{"compound": "H-terminated Si(110) (apart from the reaction site)", "system": "band of the symmetric Ge-H stretch of GeH3 bonded to Ge (one mode per cell) at the reacting site before the step GeH3* → GeH* + H2(g) (at two bonded surface atoms (Ge-GeH3 and Ge-H)), 1.3 nm² supercell", "method": "DFT (PBEsol)", "average interatomic distance in the bonds that stretch [Å]": 1.539}
{"compound": "Q³ α-cristobalite SiO₂(101) surface (4.9 SiOH nm⁻²)", "system": "band of the Si-H stretch of SiH3 bonded to O (the lower in wavenumber of 2 such; one mode per cell) at the reacting site before the step O-SiH3* + H2O → O-SiH2(OH)* + H2 (earlier: SiH3(NiPr2) binds at O-H and loses NiPr2 as HNiPr2), 1.6 nm² supercell", "method": "DFT (PBEsol)", "average interatomic distance in the bonds that stretch [Å]": 1.507}